First-principles data

ordered W0.5Mo0.5S2 in Pm, biaxially strained by +2.25% in the (001) plane / r²SCAN / hole effective mass mh* harmonically averaged over directions: 0.558 m₀
ordered SrHf0.5Zr0.5O3 in C2/m / GGA-PBE (remark: doubtful) / hole effective mass mh* harmonically averaged over directions: 2.250 m₀
defect chalcopyrite ZnGa2Se4 in I-4, -1% biaxial strain in the (001) plane / GGA-PBE / hole effective mass mh* harmonically averaged over directions: 0.274 m₀
ordered Ta0.5Nb0.5VO5 in Pm / r²SCAN / hole effective mass mh* harmonically averaged over directions: 2.412 m₀
defect chalcopyrite HgGa2Se4 in I-4, -3% biaxial strain in the (110) plane / WC / hole effective mass mh* harmonically averaged over directions: 0.229 m₀
ordered WSe0.5Te1.5 in P-3m1 / r²SCAN / hole effective mass mh* harmonically averaged over directions: 0.649 m₀
ordered Al0.5Ga1.5O3 in R3, (0001) in-plane biaxial strain of +3%, no out-of-plane cell relaxation / LDA / hole effective mass mh* harmonically averaged over directions: 1.590 m₀ / E_strained − E_unstrained: 28.99 meV/atom / average of the two in-plane principal stresses (tension taken as positive): 15.68 GPa
CsLuC2O6 in C2/c, +2% strain along [100], no Poisson relaxation / GGA-PBE (remark: doubtful) / hole effective mass mh* harmonically averaged over directions: 3.040 m₀
ZrPCl in P3m1 / PBE+D3(BJ) (remark: doubtful) / hole effective mass mh* harmonically averaged over directions: 1.230 m₀
high cristobalite (SiO2), +3.6% strain along [001], no Poisson relaxation / GGA-PBE (remark: doubtful) / hole effective mass mh* harmonically averaged over directions: 1.404 m₀
CuTaO3 in R-3c / vdW-DF-C09 (remark: doubtful) / hole effective mass mh* harmonically averaged over directions: 2.446 m₀
ZnSiO3 in R32 / r²SCAN (remark: doubtful) / hole effective mass mh* harmonically averaged over directions: 1.298 m₀
SrZn2P2 in P-3m1 / GGA-PBEsol / hole effective mass mh* harmonically averaged over directions: 0.208 m₀
B3Sb2As in Imm2 / r²SCAN / hole effective mass mh* harmonically averaged over directions: 0.206 m₀
In2Al3N5 in R3m, +1% biaxial strain in the (0001) plane / GGA-PBEsol / hole effective mass mh* harmonically averaged over directions: 0.522 m₀ / E_strained − E_unstrained: 2.575 meV/atom / average of the two in-plane principal stresses (tension taken as positive): 3.438 GPa
Sc2GeSiO7 in Cm / optB88-vdW (remark: doubtful) / hole effective mass mh* harmonically averaged over directions: 3.008 m₀
tetragonal SrTiO3, biaxially strained by -3% in the (001) plane / GLLB-SC (remark: doubtful) / hole effective mass mh* harmonically averaged over directions: 4.458 m₀
InAlO3 in P6_3/mmc, (0001) in-plane biaxial strain of +2%, no out-of-plane cell relaxation / GGA-PBEsol / hole effective mass mh* harmonically averaged over directions: 1.420 m₀ / E_strained − E_unstrained: 11.61 meV/atom / average of the two in-plane principal stresses (tension taken as positive): 8.122 GPa
W2MoS6, isolated sheet, isotropic in-plane strain of -1% / GFN1-xTB (tight binding) / hole effective mass mh* harmonically averaged over directions: 0.786 m₀ / E_strained − E_unstrained: 2.444 meV/atom / mean normal membrane stress (tension positive): -1.335 N/m
Pb6SeTe5 in P-3m1, [11-20] axis strained uniaxially by +2% / LAK / hole effective mass mh* harmonically averaged over directions: 0.136 m₀
InGaZnO4 in R3m, biaxially strained by -0.75% in the (0001) plane / PBE+D3(BJ) / hole effective mass mh* harmonically averaged over directions: 0.981 m₀ / E_strained − E_unstrained: 1.119 meV/atom / average of the two in-plane principal stresses (tension taken as positive): -1.999 GPa
Ag2ZnSiS4 in I-42m / GGA-PBE / hole effective mass mh* harmonically averaged over directions: 1.077 m₀
PbTa2O6 in Pnma, [001] axis strained uniaxially by +1.6% / GGA-PBEsol (remark: doubtful) / hole effective mass mh* harmonically averaged over directions: 0.920 m₀
ZrGe3O8 in C2/m, at 6 GPa / LDA / hole effective mass mh* harmonically averaged over directions: 1.461 m₀